Computed values

| Crystal | Symmetry | Case | Method | Remark | Result |
|---|---|---|---|---|---|
| orthorhombic K2GeAs2 | Ibam | +2% (001) biaxial strain | MACE-MPA-0 (machine-learned potential) | - | energy relative to the unstrained cell 4.190 meV/atom; mean in-plane stress, positive in tension 0.998 GPa |
| 1T-Li2MnO2 | - | - | mBJ | - | net magnetic moment 1.0 μB per atom |
| orthorhombic RuW2NbO8 | Cmmm | - | GGA-PBE | doubtful | density of states within about 0.4 eV of the Fermi level 0.314 states/eV per atom |
| tetragonal Cu2TlInSe4 | I-4 | ε_[001] = -2.4%, uniaxial | PET-OMAD-S (machine-learned potential) | - | energy relative to the unstrained cell 1.285 meV/atom; uniaxial stress, positive in tension -0.657 GPa |